According to HSE06 ΔSCF on r²SCAN geometries, the titanium-hydrogen pair (Ti_Si–H_i) in 4H-SiC (4H polytype, charge -1, on the Si site with 4 C at 1.88 to 1.89 Å, atom: Ti with 1 H at 1.74 Å and 4 C at 2.02 to 2.09 Å, part of the defect) (remark: such values missed their lab check, which had only other elements) has a Ti 2p BE shift referenced to the titanium-on-silicon defect with charge 0 of -0.55 eV.